First-principles data

Compound & Symmetry & Case & Functional & Result \\
\hline
orthorhombic ordered Ta₁.₅Nb₁.₅Si₂ & Amm2 & +0.8% (001) biaxial strain & PET-OMat-S (machine-learned potential) & E(ε) − E(0) 2.093 meV/atom; mean in-plane stress σ∥ (positive = tensile) 2.598 GPa \\
CoZnCr4O8 & F-43m & - & PBE+U & calculated lowest unoccupied minus highest occupied band energy on the Brillouin-zone sampling grid (can exceed the band gap, 0 if smaller than 0.1 eV) 2.46 eV \\
orthorhombic MnFeNi₂ & Pmmm & - & MEAM (force field) & compression modulus 173 GPa \\
Be12Co & I4/mmm & -1.5% biaxial strain in the (001) plane, other dimensions held & PET-OMat-S (machine-learned potential) & E(ε) − E(0) 3.976 meV/atom; mean in-plane stress σ∥ (positive = tensile) -5.447 GPa \\
hexagonal close-packed Ni & - & ε_[11̄00] = -0.8%, uniaxial & MACE-MPA-0 (machine-learned potential) & softest optical mode frequency at q = 0 (negative if unstable) 133.3 cm⁻¹ \\
trigonal Ga₂AlAs₃ & P3m1 & - & HSE06@PBE & calculated minimum direct band gap 1.637 eV \\
WMo3O12 & Pm & +1.5% biaxial strain in the (001) plane & HSE06@PBE & calculated minimum direct band gap 4.119 eV \\
monoclinic MnNi₂SnS₆ & Cm & -1.5% (001) biaxial strain & rev-vdW-DF2 & calculated electronic band gap 0.0 eV \\